First-principles data

BiRe2O6 [C2/c], conduction electrons by r2SCAN with spin–orbit coupling (remark: The undoped crystal's own electrons and holes change the coefficient by 10 μV/K or more up to 10²¹ per cm³ at 300 K, up to 10²¹ at 600 K and up to 10²¹ at 900 K, and the second set's often at heavier doping and lower temperature too. Those values hang on the overlap, and on giving electrons and holes the same relaxation time. r2SCAN can close a real gap. HSE06 gives these bands no gap) → Seebeck coefficient (1e+18 cm⁻³ doping, 600 K) -14 uV/K, Seebeck coefficient (1e+19 cm⁻³ doping, 600 K) -14 uV/K, Seebeck coefficient (1e+20 cm⁻³ doping, 600 K) -13 uV/K, Seebeck coefficient (1e+21 cm⁻³ doping, 600 K) -4 uV/K
Ca6GeO8 [Fm-3m], evaluated at temperature T = 600 K by DFT (r2SCAN) → 50% quantile of the κL-weighted phonon frequency distribution for a 100 nm grain size 99 cm-1, 90% quantile of the κL-weighted phonon frequency distribution for a 100 nm grain size 272 cm-1
Ba3AgNb2O9 [C2/m] by r2SCAN and HSE06 → ωLO,max 812 cm-1
La2Ni2O5 [P4_2/m] by r2SCAN+U → average energy of the polar longitudinal-optic modes 50 meV